[r2SCAN meta-GGA] tetragonal InAlP2 [P-4m2, No. 115], La substitutional on Al: distance from the La atom to its nearest neighbour, P (charge 0) = 2.79 Å, displacement of the La atom from the lattice site (charge 0) = 0.04 Å